{"formula": "amorphous Al0.7Mg0.3O0.98N0.25/GaN", "xc": "dielectric-dependent PBE0", "remark": "a learned potential made the glass", "theoretical insulator band gap [eV]": 5.576}